* melt-quenched amorphous In$_{28.1}$Hf$_{8}$Sn$_{1.9}$O$_{62}$: r2SCAN+rVV10 (remark: a learned potential made the glass) vibrational specific heat (harmonic, T = 100 K) 0.152 J g⁻¹ K⁻¹, vibrational specific heat (harmonic, T = 150 K) 0.219 J g⁻¹ K⁻¹, vibrational specific heat (harmonic, T = 200 K) 0.271 J g⁻¹ K⁻¹, vibrational specific heat (harmonic, T = 250 K) 0.308 J g⁻¹ K⁻¹, vibrational specific heat (harmonic, T = 300 K) 0.335 J g⁻¹ K⁻¹, vibrational specific heat (harmonic, T = 400 K) 0.368 J g⁻¹ K⁻¹
* amorphous Si69Y31 oxynitride with 20% N: r2SCAN+rVV10 (remark: a learned potential made the glass) vibrational specific heat (harmonic, T = 500 K) 0.745 J g⁻¹ K⁻¹, vibrational specific heat (harmonic, T = 600 K) 0.787 J g⁻¹ K⁻¹
* a-MgNiAl (atomic ratio Mg:Ni:Al = 60:21:19): r²SCAN (remark: a learned potential made the glass) vibrational specific heat (harmonic, T = 100 K) 0.416 J g⁻¹ K⁻¹, vibrational specific heat (harmonic, T = 150 K) 0.565 J g⁻¹ K⁻¹, vibrational specific heat (harmonic, T = 200 K) 0.643 J g⁻¹ K⁻¹, vibrational specific heat (harmonic, T = 250 K) 0.686 J g⁻¹ K⁻¹, vibrational specific heat (harmonic, T = 300 K) 0.712 J g⁻¹ K⁻¹, vibrational specific heat (harmonic, T = 400 K) 0.740 J g⁻¹ K⁻¹
* amorphous Si67B33 oxynitride with 38% N: r2SCAN+rVV10 (remark: a learned potential made the glass) vibrational specific heat (harmonic, T = 100 K) 0.227 J g⁻¹ K⁻¹, vibrational specific heat (harmonic, T = 150 K) 0.383 J g⁻¹ K⁻¹, vibrational specific heat (harmonic, T = 200 K) 0.523 J g⁻¹ K⁻¹, vibrational specific heat (harmonic, T = 250 K) 0.646 J g⁻¹ K⁻¹, vibrational specific heat (harmonic, T = 300 K) 0.752 J g⁻¹ K⁻¹, vibrational specific heat (harmonic, T = 400 K) 0.918 J g⁻¹ K⁻¹
* a-CoBC (atomic ratio Co:B:C = 62:29:9): r²SCAN (remark: a learned potential made the glass) vibrational specific heat (harmonic, T = 100 K) 0.215 J g⁻¹ K⁻¹, vibrational specific heat (harmonic, T = 150 K) 0.324 J g⁻¹ K⁻¹, vibrational specific heat (harmonic, T = 200 K) 0.399 J g⁻¹ K⁻¹, vibrational specific heat (harmonic, T = 250 K) 0.452 J g⁻¹ K⁻¹, vibrational specific heat (harmonic, T = 300 K) 0.489 J g⁻¹ K⁻¹, vibrational specific heat (harmonic, T = 400 K) 0.535 J g⁻¹ K⁻¹
* melt-quenched amorphous Si–Mg–O–N (35.9 at.% Si, 4.9 at.% Mg, 24.3 at.% O and 34.9 at.% N): r2SCAN+rVV10 (remark: a learned potential made the glass) vibrational specific heat (harmonic, T = 100 K) 0.195 J g⁻¹ K⁻¹, vibrational specific heat (harmonic, T = 150 K) 0.351 J g⁻¹ K⁻¹, vibrational specific heat (harmonic, T = 200 K) 0.493 J g⁻¹ K⁻¹, vibrational specific heat (harmonic, T = 250 K) 0.615 J g⁻¹ K⁻¹, vibrational specific heat (harmonic, T = 300 K) 0.717 J g⁻¹ K⁻¹, vibrational specific heat (harmonic, T = 400 K) 0.871 J g⁻¹ K⁻¹
* melt-quenched amorphous Si–Sr–Al–Zr–O–N (12 at.% Si, 11.1 at.% Sr, 9.9 at.% Al, 9.9 at.% Zr, 32 at.% O and 25.1 at.% N): r2SCAN+rVV10 (remark: a learned potential made the glass) vibrational specific heat (harmonic, T = 500 K) 0.636 J g⁻¹ K⁻¹, vibrational specific heat (harmonic, T = 600 K) 0.665 J g⁻¹ K⁻¹
* a-FeHfB (atomic ratio Fe:Hf:B = 74:11:15): r²SCAN (remark: a learned potential made the glass) vibrational specific heat (harmonic, T = 100 K) 0.195 J g⁻¹ K⁻¹, vibrational specific heat (harmonic, T = 150 K) 0.267 J g⁻¹ K⁻¹, vibrational specific heat (harmonic, T = 200 K) 0.308 J g⁻¹ K⁻¹, vibrational specific heat (harmonic, T = 250 K) 0.333 J g⁻¹ K⁻¹, vibrational specific heat (harmonic, T = 300 K) 0.348 J g⁻¹ K⁻¹, vibrational specific heat (harmonic, T = 400 K) 0.367 J g⁻¹ K⁻¹